First-principles data

* Ca₀.₅Pb₀.₅Sn₀.₇₅Ti₀.₂₅O₃/KNbO₃ heterojunction, coherently strained to (001)-oriented Ca₀.₅Pb₀.₅Sn₀.₇₅Ti₀.₂₅O₃: a dielectric-dependent hybrid + spin-orbit coupling hole barrier from the first layer into the second 0.735 eV, calculated first layer's gap 3.753 eV, calculated second layer's gap 2.910 eV
* ZnSe/GaP₀.₃₇₅As₀.₆₂₅ heterojunction, coherently strained to (110)-oriented Ge: HSE06 + spin-orbit coupling hole barrier from the first layer into the second -0.826 eV, calculated first layer's gap 2.319 eV, calculated second layer's gap 1.552 eV